{"compound": "C4 Mo1 Si1 V2", "space_group": "P3m1", "system": "-1.5% (0001) biaxial strain, out-of-plane dimension fixed", "method": "HSE", "computed band gap [eV]": 0.0}